1. (100)-oriented La<sub>4</sub>As<sub>3</sub> surface [I-43d], a half-occupied layer of As termination above 2 La: r2SCAN+rVV10 electron work function 2.84 eV
2. UNiGa [P-62m], (10-10) surface, ending in Ga over Ni: r2SCAN meta-GGA electron work function 4.18 eV
3. (111)-oriented perovskite-type YRh<sub>3</sub>B surface [Pm-3m], B termination above YRh<sub>3</sub>: r2SCAN meta-GGA electron work function 4.69 eV
4. (101)-oriented Mg<sub>4</sub>ZrAg surface [P4/mmm], Mg termination above Mg and ZrAg: r2SCAN meta-GGA electron work function 3.74 eV
5. CeCuAl [P-62m], (0001) surface, ending in Ce3Cu over Cu2Al3: r2SCAN meta-GGA electron work function 3.04 eV
6. MnFe₂AuN [P4/mmm], (101) surface plane, half a layer of MnFe termination above FeAuN: r2SCAN meta-GGA electron work function 3.78 eV
7. SrNb5Se8 [C2/m], (20-1) surface, ending in Se over Se and Nb: r2SCAN meta-GGA electron work function 4.78 eV
8. ErRh₃Si₂ [Imma], (110) surface plane, Rh termination above Er: r2SCAN meta-GGA electron work function 3.77 eV
9. (110)-oriented cubic Laves phase CaPt<sub>2</sub> surface, a half-occupied layer of Pt termination above CaPt: r2SCAN meta-GGA electron work function 4.07 eV
10. CaRh2Ge2 [I4/mmm], (001) surface, ending in Ca over Ge: r2SCAN meta-GGA electron work function 2.38 eV
11. Sc2NiSi2 [C2/m], (010) surface, ending in Sc2NiSi2 over Sc2NiSi2: r2SCAN meta-GGA electron work function 4.05 eV
12. (110)-oriented WRu<sub>3</sub> surface [Pm-3m], a half-occupied layer of Ru termination above WRu: r2SCAN meta-GGA electron work function 4.34 eV